According to PBEsol, a single W adatom on the Cu(111) surface whose outermost layer is one-quarter Pb (remark: not checked against measurements; the adatom is metastable, as it's lower once it enters or rearranges the surface; functionals disagree on its spin; the added element's arrangement is assumed) has a ΔE_hop, easy direction of 0.913 eV and an E_a (exchange mechanism, adatom with surface atom) of 1.128 eV.